crystal; space group; system; method; result; measured
FeB-type TiSi; Pnma; Mg on the Si site, dopant: Mg, 25%; BEEF-vdW; density of states within about 0.4 eV of the Fermi level 0.706 states/eV per atom; -
VMgO₃; Cmcm; Ca on the Mg site, substitution level 1/6; PBEsol; "net spin moment of the cell 6 μB; largest spin moment on one atom 0.770 μB"; -
Sc₃Si; Pnma; -; HSE06; density of states within about 0.4 eV of the Fermi level 0.772 states/eV per atom; -
monoclinic In₂Ge₂O₇; -; -; SCAN; "calculated widest gap near the Fermi level 2.630 eV; calculated gap between filled and empty levels 2.630 eV"; band gap 4.43 eV